Computed values

Within PBEsol (partly with r²SCAN force constants) + T-matrix and Boltzmann transport, a substitutional Ga impurity at the C site in 4H-silicon carbide (polytype 4H, site C_h, q = -1, carrier scattering excluded, direction-averaged) (remark: the same calculation in r2SCAN missed its lab check on dopants that give free carriers; the defect's scattering is probably a little low; rough, as it's largely extrapolated to long waves) is found to have a lattice thermal conductivity at 300 K (1e21 defects/cm³) of 62.1 W/(m K).